When a neutral silver vacancy in BaAgAlH6 [#216] (36-atom supercell) is calculated with DFT-PBEsol, the average nearest-neighbor outward relaxation at the defect site is 0.117 angstrom and the largest host-atom relaxation distance is 0.152 angstrom.
We ran DFT (r2SCAN) on a neutral platinum vacancy (5-fold site) in La2Pt3AuAl4 [#115] (40-atom supercell) and found that its average nearest-neighbor outward relaxation at the defect site is 0.141 angstrom and its largest host-atom relaxation distance is 0.172 angstrom.